## clean monoclinic ZrO2(-111) slab, surface Zr atom (bonded to 6 O, and to F of the adsorbate; 1.2 Å below the adsorbate-free surface's top heavy atom) beside reacted F2 (split into 2 × F (on Zr)), coverage 0.75 per nm²
r2SCAN on r2SCAN+rVV10 geometries results
remark: other products may be lower
initial-state Bader charge of Zr (no core hole): 2.65 e
Zr Bader charge (core-hole state, incl. hole charge): 2.69 e